BaLaPd2In4 (Amm2, orthorhombic) | r²SCAN | K_0: 54 GPa
CuHPO4 (R-3, rhombohedral) | r²SCAN | K_0: 44 GPa
D022 TaPd3 (I4/mmm, tetragonal) | r²SCAN | K_0: 231 GPa
ferroelectric RbH2PO4 (Fdd2, orthorhombic) | r²SCAN | K_0: 27 GPa
K2Pt(NO2)4Cl2 (P21/c, monoclinic) | r²SCAN | K_0: 16 GPa
RhIr3Si4 (Pm, monoclinic) | r²SCAN | K_0: 230 GPa
Zr2Co3Ir (R-3m) | r²SCAN | K_0: 175 GPa
Y3Ru3Zn8 (Immm, orthorhombic) | r²SCAN | K_0: 102 GPa